Computed values

crystal; case; theory; remark; quadrupole coupling C_Q of ¹⁷O [MHz]
amorphous InGaZnO4 with a low mass density of 5.53 g cm⁻³; "O atom (bonded to 2 Ga and 1 Zn; 3.43 Å from the defect) at an O vacancy (charge +2; the missing O was bonded to 2 In and 2 Ga; nearest metals In at 2.3 Å, Ga at 2.5 Å, In at 2.6 Å, Ga at 3.0 Å and Ga at 3.3 Å)"; LAK on r²SCAN geometries; "such values missed their lab check; a learned potential made the glass"; -4.81